Simulation summary

Cs2NaPbF6 [Fm-3m] by r2SCAN → Pb spin moment magnitude (with SOC) 0.17 μ_B
Ba2HgS3 [Pnma, No. 62] by HSE06 → theoretical minimum direct energy gap 2.37 eV, theoretical fundamental gap including spin–orbit effects 2.34 eV, theoretical minimum direct band gap with spin-orbit coupling 2.34 eV
Sc2ZrRh3 [P4/mmm, No. 123] by r2SCAN → bandwidth of hyperbolic dispersion 0.00 eV, mean ε2 over 800–2500 nm (interband only, no Drude term) 28
ScNi4Sn6 [I-42m, No. 121] by r2SCAN → bare intraband plasma frequency ħω_p 3.73 eV, smallest principal Drude plasma energy ħω_p 2.86 eV, lowest bulk plasmon energy 14.32 eV, solar absorptance of an opaque sample 41 %, T_lum (film thickness 10 nm) 20 %, bandwidth of hyperbolic dispersion 0.00 eV
ZrFe2SiC [Cmcm, No. 63] by HSE06 → theoretical band gap 0.00 eV
Rb2KRhF6 [Fm-3m, No. 225] by r2SCAN → zz component of the Rb electric-field-gradient tensor in its principal axis system 0.00 ×10²¹ V/m², zz component of the K electric-field-gradient tensor in its principal axis system 0.00 ×10²¹ V/m², zz component of the Rh electric-field-gradient tensor in its principal axis system 0.00 ×10²¹ V/m², zz component of the F electric-field-gradient tensor in its principal axis system 13.1 ×10²¹ V/m², F-site field-gradient asymmetry parameter 0.00
TlPdInF6 [C2, No. 5] by HSE06 → theoretical band gap 3.48 eV
lithium dysprosium tetraphosphate [C2/c, No. 15] by r2SCAN → modulus of rigidity (G) 38.7 GPa, tensile modulus 96.0 GPa, Poisson's ratio 0.24, volumetric mass density 3.66 g/cm^3, bulk modulus 60.0 GPa, elastic anisotropy (universal index) 0.59 [experiment: density 3.642 g/cm³ (single crystal, 298 K, single-crystal X-ray diffraction)]
Sc2Zr3In3 [Pmmm, No. 47] by r2SCAN → modulus of rigidity (G) 35.0 GPa, tensile modulus 92.2 GPa, Poisson's ratio 0.32, volumetric mass density 6.57 g/cm^3, bulk modulus 83.5 GPa, elastic anisotropy (universal index) 3.8
Fr2Pd3S4 [Fmmm, No. 69] by HSE06 → theoretical band gap 2.36 eV
Sr3Al3N5 [P-1, No. 2] by r2SCAN → modulus of rigidity (G) 57.5 GPa, tensile modulus 147 GPa, Poisson's ratio 0.28, volumetric mass density 4.26 g/cm^3, bulk modulus 112 GPa, elastic anisotropy (universal index) 1.2
Sc2Fe3Pt [P63/mmc] by r2SCAN + spin-orbit coupling → magnetocrystalline anisotropy energy per unit volume 10.2 MJ/m³, magnetic anisotropy energy (MAE) 2.0 meV per magnetic atom, μ₀H_a 31 T, magnetic hardness parameter κ 4.34, theoretical maximum energy product 135 kJ/m³, net spin magnetization 0.82 T